Calculated properties

Compound & Symmetry & Functional & Result \\
\hline
tetragonal Mg4In2N & I4_1/amd & r²SCAN & mean Bader basin volume (Mg) 6.4 Å³; mean Bader basin volume (In) 39.8 Å³; mean Bader basin volume (N) 22.0 Å³ \\
orthorhombic Sr6PdZn5 & Cmmm & r²SCAN & mean Bader basin volume (Sr) 21.5 Å³; mean Bader basin volume (Pd) 38.0 Å³; mean Bader basin volume (Zn) 35.0 Å³ \\
orthorhombic Y3In4 & Immm & r²SCAN & mean Bader basin volume (Y) 19.6 Å³; mean Bader basin volume (In) 31.7 Å³ \\
monoclinic Pb5AuCl12 & C2/m & r²SCAN+rVV10 & mean Bader basin volume (Pb) 25.1 Å³; mean Bader basin volume (Au) 21.4 Å³; mean Bader basin volume (Cl) 31.3 Å³ \\
monoclinic Ba6Pt3Bi & P2_1/m & r²SCAN & mean Bader basin volume (Ba) 32.9 Å³; mean Bader basin volume (Pt) 44.9 Å³; mean Bader basin volume (Bi) 58.0 Å³ \\
MgPtSi & Pnma & r²SCAN & mean Bader basin volume (Mg) 5.7 Å³; mean Bader basin volume (Pt) 28.4 Å³; mean Bader basin volume (Si) 13.9 Å³ \\
monoclinic K2Ag2PuTe4 & C2/m & r²SCAN+rVV10 & mean Bader basin volume (K) 22.1 Å³; mean Bader basin volume (Ag) 21.9 Å³; mean Bader basin volume (Pu) 21.9 Å³; mean Bader basin volume (Te) 43.2 Å³ \\
RhPtZn2 & Fm-3m & r²SCAN & mean Bader basin volume (Rh) 15.9 Å³; mean Bader basin volume (Pt) 18.5 Å³; mean Bader basin volume (Zn) 10.1 Å³ \\
monoclinic MgCo3(P2O7)2 & P2_1/c & r²SCAN+U & mean Bader basin volume (Mg) 5.7 Å³; mean Bader basin volume (Co) 9.3 Å³; mean Bader basin volume (P) 2.8 Å³; mean Bader basin volume (O) 13.6 Å³ \\
trigonal SrAgAlF6 & P-31c & r²SCAN & mean Bader basin volume (Ag) 20.7 Å³; mean Bader basin volume (Sr) 17.8 Å³; mean Bader basin volume (Al) 3.0 Å³; mean Bader basin volume (F) 13.8 Å³ \\
rhombohedral SrAg2Se2 & R-3m & r²SCAN & mean Bader basin volume (Ag) 20.4 Å³; mean Bader basin volume (Sr) 18.8 Å³; mean Bader basin volume (Se) 30.3 Å³ \\
orthorhombic KZnAuTe2 & Cmme & r²SCAN+rVV10 & mean Bader basin volume (K) 24.9 Å³; mean Bader basin volume (Zn) 15.9 Å³; mean Bader basin volume (Au) 29.5 Å³; mean Bader basin volume (Te) 43.2 Å³ \\
Ni & Fm-3m & r²SCAN & mean Bader basin volume (Ni) 10.5 Å³ \\
monoclinic MoCoSi & P2_1/m & r²SCAN & mean Bader basin volume (Mo) 14.0 Å³; mean Bader basin volume (Co) 11.4 Å³; mean Bader basin volume (Si) 11.9 Å³ \\
orthorhombic Sr5Ir & Pmma & r²SCAN & mean Bader basin volume (Sr) 40.6 Å³; mean Bader basin volume (Ir) 55.6 Å³ \\
Ba2PdBi6 & P-3m1 & r²SCAN+rVV10 & mean Bader basin volume (Ba) 27.9 Å³; mean Bader basin volume (Pd) 21.9 Å³; mean Bader basin volume (Bi) 34.8 Å³ \\